Simulation summary

Q: What does rev-vdW-DF2 give for CH3CH(ads) on NbSi2(10-12) with Si termination?
A: The closest C(ads)–Si(surf) contact is 1.91 Å, the closest C(ads)–Nb(surf) contact is 2.55 Å, the closest H(ads)–Nb(surf) contact is 2.12 Å, the length of the longest C-H bond within the adsorbed species is 1.15 Å and the C–C bond length in the adsorbate is 1.55 Å.

Q: What does rev-vdW-DF2 give for SiC adsorbed on Si-terminated C54-TiSi2(111)?
A: The closest C(ads)–Si(surf) contact is 1.88 Å, the closest C(ads)–Ti(surf) contact is 2.26 Å, the shortest Si-Si bond length at the adsorbate/surface interface is 2.49 Å, the closest Si(ads)–Ti(surf) contact is 2.79 Å and the d(C–Si) in the adsorbate is 1.90 Å.

Task: estimate the rev-vdW-DF2 result for CH3CH2CH2CH adsorbed on Si-terminated ZrSi2(021) (axes c < a < b).
Answer: closest C(ads)–Si(surf) contact 1.83 Å, closest C(ads)–Zr(surf) contact 2.42 Å and largest C-C bond length inside the adsorbate 1.54 Å

Q: What does rev-vdW-DF2 give for CH2CCHCC* on ScSi(010) (Sc/Si termination, cell with c < a < b)?
A: The closest C(ads)–Si(surf) contact is 1.91 Å, the closest C(ads)–Sc(surf) contact is 2.18 Å, the largest C-C bond length inside the adsorbate is 1.45 Å and the length of the longest C-H bond within the adsorbed species is 1.11 Å.

Q: What does rev-vdW-DF2 give for CH adsorbed on O-precovered (8.1 nm⁻²) Si-terminated CoSi2(111) (A = 1.12 nm²) (remark: the surface itself rearranges; the layer rearranges into a lower form than its reference; an adsorbed state may be short-lived; the layer has a lower arrangement that the search missed; the search may have missed a lower arrangement of the layer; may include a further rebuilding of the surface)?
A: The closest C(ads)–Si(surf) contact is 1.84 Å, the closest C(ads)–Co(surf) contact is 2.00 Å and the d(C–H) in the adsorbate is 1.10 Å.

Q: What does r²SCAN+rVV10 give for acetic acid adsorbed on bare Si(100), with buckled dimers (p(2×2)) (associative (non-dissociative) adsorption at 0.85 nm⁻²)?
A: The shortest bond length between an C atom of the adsorbate and an Si atom of the surface is 2.03 Å, the shortest bond length between an O atom of the adsorbate and an Si atom of the surface is 1.70 Å, the largest change in d(C–O) from the free to the adsorbed molecule is 0.239 Å, the largest change in C-C bond length on adsorption is 0.008 Å and the largest change in d(C–H) from the free to the adsorbed molecule is 0.006 Å.

Task: estimate the rev-vdW-DF2 result for CH3N(CH3)CH2C(CH3)O adsorbed on the NiSi (010) facet terminated by nickel and silicon (b axis shortest, c axis longest).
Answer: closest C(ads)–Si(surf) contact 2.00 Å, closest O(ads)–Si(surf) contact 1.68 Å, closest N(ads)–Ni(surf) contact 2.13 Å, C–C bond length in the adsorbate 1.52 Å, d(C–O) in the adsorbate 1.45 Å and length of the longest C-N bond within the adsorbed species 1.49 Å

Task: estimate the rev-vdW-DF2 result for CH3NCCH2 adsorbed on Si-terminated NiSi2(111).
Answer: closest C(ads)–Si(surf) contact 1.96 Å, closest C(ads)–Ni(surf) contact 2.04 Å, closest N(ads)–Si(surf) contact 1.77 Å, d(C–H) in the adsorbate 1.10 Å, C–C bond length in the adsorbate 1.51 Å and length of the longest C-N bond within the adsorbed species 1.45 Å

Q: What does rev-vdW-DF2 give for CHNH2(ads) on TaSi2(10-12) with Si termination (remark: the surface itself rearranges)?
A: The closest C(ads)–Si(surf) contact is 1.90 Å, the closest C(ads)–Ta(surf) contact is 2.46 Å, the closest N(ads)–Ta(surf) contact is 2.21 Å, the d(C–H) in the adsorbate is 1.10 Å, the d(C–N) in the adsorbate is 1.46 Å and the length of the longest N-H bond within the adsorbed species is 1.03 Å.

Q: What does rev-vdW-DF2 give for CpH adsorbed on Si-terminated PtSi(011) (axes b < a < c)?
A: The closest C(ads)–Si(surf) contact is 1.94 Å and the largest C-C bond length inside the adsorbate is 1.56 Å.

Q: What does rev-vdW-DF2 give for C2 on Si-terminated hexagonal MoSi2(10-11)?
A: The closest C(ads)–Si(surf) contact is 1.80 Å, the closest C(ads)–Mo(surf) contact is 2.18 Å and the C–C bond length in the adsorbate is 1.34 Å.

Q: What does rev-vdW-DF2 give for SiC on MnP-type RhSi(011), Si-terminated, in the b < a < c axis setting (remark: the surface itself rearranges)?
A: The closest C(ads)–Si(surf) contact is 1.78 Å, the closest C(ads)–Rh(surf) contact is 2.21 Å, the closest Si(ads)–Rh(surf) contact is 2.46 Å, the shortest Si-Si bond length at the adsorbate/surface interface is 2.71 Å and the d(C–Si) in the adsorbate is 1.83 Å.

Task: estimate the rev-vdW-DF2 result for C2H2 adsorbed on Si-terminated t-WSi2(112).
Answer: closest C(ads)–Si(surf) contact 1.84 Å, closest C(ads)–W(surf) contact 2.33 Å, length of the longest C-H bond within the adsorbed species 1.11 Å and C–C bond length in the adsorbate 1.44 Å

Task: estimate the rev-vdW-DF2 result for the CH3CCHC adsorbate on the Si termination of HfSi(210) (axis convention b < c < a).
Answer: closest C(ads)–Si(surf) contact 1.94 Å, closest C(ads)–Hf(surf) contact 2.15 Å, closest H(ads)–Hf(surf) contact 2.19 Å, largest C-C bond length inside the adsorbate 1.52 Å and length of the longest C-H bond within the adsorbed species 1.13 Å

Task: estimate the rev-vdW-DF2 result for CH2(ads) on Mo3Si(110) with Si termination.
Answer: closest C(ads)–Si(surf) contact 1.88 Å, closest C(ads)–Mo(surf) contact 2.21 Å and d(C–H) in the adsorbate 1.10 Å

Task: estimate the rev-vdW-DF2 result for the CHC adsorbate on the Si termination of TiSi(210) (axis convention b < c < a).
Answer: closest C(ads)–Si(surf) contact 1.78 Å, closest C(ads)–Ti(surf) contact 2.17 Å, C–C bond length in the adsorbate 1.37 Å and d(C–H) in the adsorbate 1.10 Å